- TiNb3 (P2/m), on the lattice of HfNb3: GGA-PBEsol average distance from each atom to its closest neighbor 2.841 Å, avg. NN distance at the Ti site (14 neighbors) 3.065 Å
- Li3CuO3 (No. 136), +3% biaxial strain in the (001) plane, other dimensions held: GGA-PBE average distance from each atom to its closest neighbor 1.913 Å, min. Cu–1NN distance 1.861 Å, d_max from Cu to its first coordination shell 1.911 Å
- RbLuS2 (No. 166), on the lattice of CsLuS2: GGA-PBE average distance from each atom to its closest neighbor 2.929 Å, avg. NN distance at the Rb site (6 neighbors) 3.447 Å
- Na2WO4 (Fd-3m), +2.4% biaxial strain in the (001) plane, other dimensions held: GGA-PBE average distance from each atom to its closest neighbor 1.989 Å, min. Na–1NN distance 2.437 Å, d_max from Na to its first coordination shell 2.510 Å
- Ru2GeSi (No. 31), on the lattice of Ni2GeSi: GGA-PBE average distance from each atom to its closest neighbor 2.382 Å, avg. NN distance at the Ru site (10 neighbors) 2.548 Å
- Hf2TiNb4N7 (No. 44), +1.12% shear strain between [100] and [001]: GGA-PBEsol average distance from each atom to its closest neighbor 2.160 Å, min. Hf–1NN distance 2.164 Å, d_max from Hf to its first coordination shell 2.196 Å
- NbWS2Se2 (P-6m2), +3% uniaxial strain along [0001], other dimensions held: PBE+D3(BJ) average distance from each atom to its closest neighbor 2.505 Å, min. Nb–1NN distance 2.573 Å, d_max from Nb to its first coordination shell 2.573 Å
- Nb5MoN6 (No. 187), +1.6% biaxial strain in the (0001) plane, other dimensions held: GGA-PBEsol average distance from each atom to its closest neighbor 2.222 Å, min. N–1NN distance 2.198 Å, d_max from N to its first coordination shell 2.238 Å
- PbSnSSe (No. 25), +1.2% shear strain between [100] and [010]: GGA-PBE average distance from each atom to its closest neighbor 2.900 Å, min. Sn–1NN distance 2.894 Å, d_max from Sn to its first coordination shell 3.162 Å
- K3Na3Cu6As4 (Cm), -2.25% biaxial strain in the (001) plane, other dimensions held: GGA-PBEsol average distance from each atom to its closest neighbor 2.653 Å, min. Na–1NN distance 3.049 Å, d_max from Na to its first coordination shell 3.730 Å
- Si5C3 (Pm), +2% uniaxial strain along [100], other dimensions held: r²SCAN average distance from each atom to its closest neighbor 1.852 Å, min. Si–1NN distance 1.852 Å, d_max from Si to its first coordination shell 2.094 Å
- MoSeTe (No. 187), +3.6% biaxial strain in the (0001) plane, other dimensions held: rev-vdW-DF2 average distance from each atom to its closest neighbor 2.666 Å, min. Se–1NN distance 2.599 Å, d_max from Se to its first coordination shell 2.599 Å
- TiNbRu2 (P4/mmm), +3.6% shear strain between [110] and [001]: GGA-PBE average distance from each atom to its closest neighbor 2.638 Å, min. Ru–1NN distance 2.616 Å, d_max from Ru to its first coordination shell 3.350 Å
- FeCo3 (No. 25), -3% biaxial strain in the (010) plane, other dimensions held: GGA-PBE average distance from each atom to its closest neighbor 2.413 Å, min. Fe–1NN distance 2.418 Å, d_max from Fe to its first coordination shell 2.496 Å
- Sn4S5Se3 (Pm), on the lattice of Mo4S5Se3: PBE+D3(BJ) average distance from each atom to its closest neighbor 2.447 Å, avg. NN distance at the Sn site (6 neighbors) 2.732 Å
- Ge2SSe, sheet, +2.4% biaxial strain in its plane: GGA-PBE average distance from each atom to its closest neighbor 2.470 Å, thickness between the outermost atoms 2.477 Å, min. Ge–1NN distance 2.396 Å, d_max from Ge to its first coordination shell 2.649 Å
- Mg2AgCd (Fm-3m), +2% uniaxial strain along [111], other dimensions held: GGA-PBEsol average distance from each atom to its closest neighbor 2.909 Å, min. Cd–1NN distance 2.912 Å, d_max from Cd to its first coordination shell 2.955 Å
- LaTe3, 2D slab, -1% biaxial strain in its plane: GGA-PBE average distance from each atom to its closest neighbor 3.173 Å, thickness between the outermost atoms 9.656 Å, min. La–1NN distance 3.247 Å, d_max from La to its first coordination shell 3.434 Å
- LiAgTa2O6 (No. 146), -3% biaxial strain in the (0001) plane, other dimensions held: GGA-PBE average distance from each atom to its closest neighbor 1.985 Å, min. Ta–1NN distance 1.937 Å, d_max from Ta to its first coordination shell 2.045 Å
- Mg2CdCaSe4 (Cm), +3% biaxial strain in the (001) plane, other dimensions held: r²SCAN average distance from each atom to its closest neighbor 2.660 Å, min. Mg–1NN distance 2.603 Å, d_max from Mg to its first coordination shell 2.707 Å
- W3PtS2Se6 (P3m1), +4.5% shear strain between [1-100] and [0001]: PBE+D3(BJ) average distance from each atom to its closest neighbor 2.499 Å, min. Pt–1NN distance 2.545 Å, d_max from Pt to its first coordination shell 2.562 Å
- Fe2PtNi9 (Cmmm), +1.6% uniaxial strain along [100], other dimensions held: GGA-PBEsol average distance from each atom to its closest neighbor 2.454 Å, min. Pt–1NN distance 2.542 Å, d_max from Pt to its first coordination shell 2.555 Å
- MgZn2S3 (Cc), +1.8% shear strain between [001] and [010]: DFT-LDA average distance from each atom to its closest neighbor 2.316 Å, min. Zn–1NN distance 2.295 Å, d_max from Zn to its first coordination shell 2.313 Å
- Ga8N5As3 (No. 156), on the lattice of Ga8N5P3: rev-vdW-DF2 average distance from each atom to its closest neighbor 2.142 Å, avg. NN distance at the As site (3 neighbors) 2.626 Å
- wurtzite InSb (No. 186), +1.5% shear strain between [0001] and [11-20]: GGA-PBEsol average distance from each atom to its closest neighbor 2.819 Å, min. Sb–1NN distance 2.819 Å, d_max from Sb to its first coordination shell 2.831 Å
- 3R-MoSSe (No. 160), +2% uniaxial strain along [11-20], other dimensions held: PBE+D3(BJ) average distance from each atom to its closest neighbor 2.443 Å, min. S–1NN distance 2.402 Å, d_max from S to its first coordination shell 2.416 Å
- NbSe2, 2D slab, -0.75% biaxial strain in its plane: GGA-PBE average distance from each atom to its closest neighbor 2.609 Å, thickness between the outermost atoms 3.373 Å, min. Nb–1NN distance 2.609 Å, d_max from Nb to its first coordination shell 2.609 Å
- Sc3GaO6 (No. 146), +3.6% uniaxial strain along [1-100], other dimensions held: DFT-LDA average distance from each atom to its closest neighbor 2.014 Å, min. Sc–1NN distance 2.032 Å, d_max from Sc to its first coordination shell 2.215 Å
- WMoO4 (No. 65), +1.5% uniaxial strain along [010], other dimensions held: GGA-PBE average distance from each atom to its closest neighbor 1.996 Å, min. W–1NN distance 1.959 Å, d_max from W to its first coordination shell 2.055 Å
- cubic K2SnBr6 (No. 225), +1.5% biaxial strain in the (001) plane, other dimensions held: GGA-PBEsol average distance from each atom to its closest neighbor 2.867 Å, min. Sn–1NN distance 2.611 Å, d_max from Sn to its first coordination shell 2.618 Å
- LaY2LuO6 (No. 6), +2.25% shear strain between [001] and [010]: GGA-PBEsol average distance from each atom to its closest neighbor 2.246 Å, min. La–1NN distance 2.295 Å, d_max from La to its first coordination shell 2.745 Å
- Zr3Ti3C2N4 (Cm), +3% uniaxial strain along [010], other dimensions held: r²SCAN average distance from each atom to its closest neighbor 2.192 Å, min. C–1NN distance 2.188 Å, d_max from C to its first coordination shell 2.328 Å